Computed values

monoclinic hafnia (space group P21/c, #14), (Cu_{i}–La_{Hf}) defect complex, charge +1, spin 1/2, about C1 symmetry, nucleus: O with 1 Cu at 1.91 Å, 2 Hf at 2.14 to 2.15 Å and 1 La at 2.42 Å, 1.91 Å from the atom with the most spin by r²SCAN on HSE06 geometries => net spin on the atom (in its Voronoi cell) 0.105 electrons
diamond cubic silicon (space group Fd-3m, #227), (Cr_{i}–Zn_{Si}) defect complex, charge +1, spin 3/2, about C3v symmetry, nucleus: Cr with 1 Zn at 2.45 Å and 9 Si at 2.57 to 2.87 Å, part of the defect and with the most spin by DD-PBE0 on HSE06 geometries (remark: may be spin-contaminated) => net spin on the atom (in its Voronoi cell) 3.191 electrons
4H-SiC (space group P63mc), Ga on Si's site next to Ti on Si's site, 4H polytype, charge 0, spin 1/2, on the hexagonal site of Si and the quasi-cubic site of Si, about Cs symmetry, nucleus: Si with 4 C at 1.88 to 1.90 Å, 1.88 Å from the atom with the most spin, mean of 2 alike by r²SCAN on HSE06 geometries (remark: probably depends on the cell's size) => net spin on the atom (in its Voronoi cell) 0.007 electrons